RPBE//rev-vdW-DF2 gives *CH3CH2I → *C2H5 + *I on Ru(0001) predosed with oxygen to 9.8 atoms nm⁻² (in-plane cell area 1.02 nm²) (remark: a structure isn't fully relaxed) a transition-state energy relative to the adsorbed reactant of 0.75 eV and an ETS(covered) − ETS(clean), both relative to the gas phase of 0.91 eV. optB88-vdW//rev-vdW-DF2 predicts that the dissociation of Si(CH3)2(OC(CH3)(CHC(CH3)(O)))* into acac* and Si(CH3)2* on the Pt(111) surface (acac: acetylacetonate) (remark: the same calculation in rev-vdW-DF2 missed its lab check) has a transition-state energy relative to the adsorbed reactant of 0.71 eV. RPBE//rev-vdW-DF2 gives bond cleavage in CH3CH2OH* to yield CH3CHOH* and H* on Rh(111) with an acetylacetonate adlayer of 1.9 ligands nm⁻² (1.57 nm² cell, acac: acetylacetonate) (remark: the reactant is unbound in this method, so this means little) a transition-state energy relative to the adsorbed reactant of 1.03 eV. r²SCAN+rVV10//rev-vdW-DF2 gives loss of one I atom from adsorbed AlHI to the surface, forming AlH* and I*, on Al-terminated Ni2Al3(10-11) (remark: the same calculation in rev-vdW-DF2 missed its lab check; the saddle has no imaginary mode on a rigid slab) a transition-state energy relative to the adsorbed reactant of 0.25 eV. RPBE//rev-vdW-DF2 predicts that the reaction (CH3)3CNH2* → CH3C(CH2)(CH3)NH2* + H* on Ir(111) precovered with 1.9 (EtCp) per nm² (1.61 nm² cell) has a transition-state energy relative to the adsorbed reactant of 1.28 eV. optB88-vdW//rev-vdW-DF2 predicts that the reaction HfH(cyclo[CCHCHCHCH])Cp(NH)* → HfH(cyclo[CCHCHCHCH])(NH)* + (Cp)* on Hf/N-terminated HfN(100) (remark: the same calculation in rev-vdW-DF2 missed its lab check; the saddle has no imaginary mode on a rigid slab; the barrier may be too low, as DFT didn't follow the whole path) has a transition-state energy relative to the adsorbed reactant of 0.90 eV. r²SCAN+rVV10//rev-vdW-DF2 gives the reaction MoH2Cp2* → MoH2(cyclo[CCHCHCHCH])(Cp)* + H* on Mo(110) precovered with 6.8 O per nm² (in-plane cell area 1.75 nm²) (remark: the same calculation in rev-vdW-DF2 missed its lab check on clean surfaces' barriers; an adsorbate's ring lies on the surface, and has nearly left its metal) a transition-state energy relative to the adsorbed reactant of 1.31 eV. optB88-vdW//rev-vdW-DF2 predicts that the reaction CH3CCH* → CH3CC* + H* on Si/Ti-terminated Ti5Si3(0001) (remark: the same calculation in rev-vdW-DF2 missed its lab check; the program warned about an electronic state) has a transition-state energy relative to the adsorbed reactant of 1.19 eV and an apparent activation energy relative to the gas-phase reactant of -2.99 eV. rev-vdW-DF2 gives the reaction cyclo[C(CHCH3)CHCHCHCH]* → cyclo[C(CHCH2)CHCHCHCH]* + H* on Al-terminated NiAl(100) (remark: this method missed its lab check; the barrier may be too low, as DFT didn't follow the whole path) a transition-state energy relative to the adsorbed reactant of 0.90 eV and an apparent activation energy relative to the gas-phase reactant of -2.47 eV. r²SCAN+rVV10//rev-vdW-DF2 predicts that the reaction CH2CN* → CHCN* + H* on Al/Ru-terminated RuAl(110) (remark: the same calculation in rev-vdW-DF2 missed its lab check; the slab's lower magnetic state isn't used) has a transition-state energy relative to the adsorbed reactant of 0.88 eV. rev-vdW-DF2 gives the reaction Ni(tmeda)Cl* → Ni(tmeda)* + Cl* on Ni(111) (tmeda: tetramethylethylenediamine) (remark: this method missed its lab check) a transition-state energy relative to the adsorbed reactant of 0.06 eV. RPBE//rev-vdW-DF2 gives the loss of one H atom from adsorbed CH3N to the Co/Si-terminated CoSi2(110) surface, leaving CH2N* and H* a transition-state energy relative to the adsorbed reactant of 1.41 eV. r²SCAN+rVV10//rev-vdW-DF2 gives the reaction Si2Cl6* → 2 SiCl3* on Si-terminated tetragonal MoSi2(112) precovered with 1.8 C6H6 per nm² (in-plane cell area 1.65 nm²) (remark: the same calculation in rev-vdW-DF2 missed its lab check on clean surfaces' barriers; only an estimate, as no saddle converged; further bonds break past the saddle) a transition-state energy relative to the adsorbed reactant of 1.37 eV and an apparent activation energy relative to the gas-phase reactant of 0.63 eV. rev-vdW-DF2 predicts that the reaction Al(CH3)2(Cp)* → Al(CH3)(Cp)* + CH3* on Al/Rh-terminated RhAl(110) (remark: this method missed its lab check; an adsorbate's ring lies on the surface, and has nearly left its metal) has a transition-state energy relative to the adsorbed reactant of 0.15 eV.